Task: estimate the PBE result for rhombohedral Ta2MoN3 in R32.
Answer: ΔE_f -1.08 eV atom⁻¹

Task: estimate the r2SCAN+D3(BJ) result for an orthorhombic Rb2SnO2(100) slab in P212121 (8.8 Å thin film).
Answer: valence band maximum below the vacuum level 2.58 eV

Task: estimate the SevenNet-l3i5 (machine-learned potential) result for an orthorhombic Ba2CuO3(010) slab in Immm (4.1 Å thin film).
Answer: specific surface energy 0.50 J/m²

Q: What does PBEsol give for Ga at the Co position (site 4 of 4) in trigonal FeCo4Ni in P3m1 (6.25% Ga doping, +1% biaxial strain in the (0001) plane)?
A: The a-axis length is 2.490 Å, the c-axis length is 11.98 Å, the ⟨d_NN⟩ (dopant site, 12-fold coordination) is 2.488 Å and the ΔV/V (per-atom volumes) is 0.522 %.

Task: estimate the rev-vdW-DF2 result for an atomically thin sheet of rhombohedral ScSnSbTe4 in R3m (1 monolayer) (remark: doubtful).
Answer: valence band maximum below the vacuum level 4.62 eV

Q: What does r2SCAN+rVV10 give for the neutral Cd vacancy in stannite copper cadmium tin sulphide in I-42m (32 atoms/cell) (remark: doubtful: the moment doesn't fit the electron count, so bands are partly filled on this k-mesh)?
A: The total spin magnetic moment of the cell is 0.779 μB and the largest atomic spin magnetic moment is 0.050 μB.

Task: estimate the r2SCAN result for Hg at the Li position (site 2 of 2) in rhombohedral Li2ZrTeO6 in R3 (1 in every 8 substituted).
Answer: a-axis length 5.274 Å, c-axis length 13.93 Å, ⟨d_NN⟩ (dopant site, 3-fold coordination) 2.160 Å and ΔV/V (per-atom volumes) 4.363 %

Q: What does AM05 give for a trigonal ordered In0.5Ga0.5P(11-20) slab in P3m1 (8.1 Å thin film)?
A: The EA is 3.53 eV.

Task: estimate the WC result for a cubic CsKSe(110) slab in F-43m (14.2 Å thin film).
Answer: EA 1.54 eV

Task: estimate the LDA result for a rhombohedral nickel monoaluminide(11-20) slab in R-3m (8.2 Å thin film) (remark: doubtful: it includes the strain energy of another functional's geometry).
Answer: specific surface energy 2.04 J/m²

Q: What does LDA give for As at the Te position (next to 1 Cd and 3 Hg) in monoclinic Be2Cd2HgTe5 in Cm (1 in every 15 substituted) (remark: doubtful)?
A: The total spin magnetic moment of the cell is 0.452 μB and the largest atomic spin magnetic moment is 0.047 μB.

Q: What does HSE06 give for an atomically thin sheet of niobium(IV) oxide?
A: The theoretical band gap is 0.00 eV.